Calculated properties

Crystal & System & Theory & Remark & Result \\
\hline
free-standing Hf$_{0.5}$Zr$_{0.5}$O$_2$ slab (parent phase: polar orthorhombic Pca21, orientation: (111), cation layers: 5) & polar along c, Hf and Zr ordered in alternate layers, after adsorption of 4 HF on each face of the 45 Å² cell & r²SCAN+rVV10 & the same calculation in HSE06 missed its lab check; some molecules are loosely bound and turn easily; sensitive to the arrangement of H; the k-mesh can miss a band edge & ionization energy from the bulk VBM at the positive polar surface 5.66 eV; E$_{vac}$ − E$_{VBM}$(bulk) at the negative polar surface 8.90 eV \\
M-phase (P21/c) HfO$_2$ (110) film with 8 layers of metal ions and vacuum on both sides & clean surface, 2×1 supercell & one-shot HSE06 on r²SCAN+rVV10 orbitals and geometries & not checked against measurements; the k-mesh can miss a band edge & ionisation potential averaged over the two faces 6.83 eV; χ (mean of both faces) 1.52 eV; computed energy gap (counting any surface states) 5.32 eV \\
free-standing ZrO$_2$ slab (parent phase: polar orthorhombic Pca21, orientation: (010), cation layers: 6) & polar axis: c, biaxial strain: +1.5%, adsorbates: none & r²SCAN+rVV10 & not checked against measurements; it may have no barrier to the lower form; only metastable; the k-mesh can miss a band edge & ionisation potential averaged over the two faces 7.39 eV; χ (mean of both faces) 3.41 eV; computed energy gap (counting any surface states) 3.98 eV \\
free-standing β-Ga$_2$O$_3$ (100) slab (C2/m phase) with 6 cation layers & indexing cell: 12.2 × 3.0 × 5.8 Å, in-plane lattice: relaxed, reference area: as cut, surfaces: bare & one-shot HSE06 on r²SCAN+rVV10 orbitals and geometries & not checked against measurements; the k-mesh can miss a band edge & ionisation potential averaged over the two faces 8.23 eV; χ (mean of both faces) 4.09 eV; computed energy gap (counting any surface states) 4.14 eV \\
a free-standing (010) film of 4 cation layers cut from brookite (Pbca) TiO2 & indexed on a 9.2 × 5.4 × 5.1 Å cell, bare & HSE06 on r²SCAN+rVV10 geometries & this method missed its lab check; the k-mesh can miss a band edge & ionization energy from the bulk VBM averaged over both surfaces 8.07 eV \\